DFT results

r2SCAN meta-GGA gives SrCaSi (space group #62) a vibrational free energy at 50 K of 28 meV atom⁻¹, a vibrational free energy at 100 K of 23 meV atom⁻¹, a vibrational free energy at 200 K of 2 meV atom⁻¹, a vibrational free energy at 298 K of -30 meV atom⁻¹, a vibrational free energy at 600 K of -171 meV atom⁻¹ and a vibrational free energy at 1000 K of -419 meV atom⁻¹.
r2SCAN+rVV10 gives AgCuCdGeSe<sub>4</sub> (space group #82) a vibrational free energy at 50 K of 24 meV atom⁻¹, a vibrational free energy at 100 K of 17 meV atom⁻¹, a vibrational free energy at 200 K of -9 meV atom⁻¹, a vibrational free energy at 298 K of -46 meV atom⁻¹, a vibrational free energy at 600 K of -203 meV atom⁻¹ and a vibrational free energy at 1000 K of -472 meV atom⁻¹.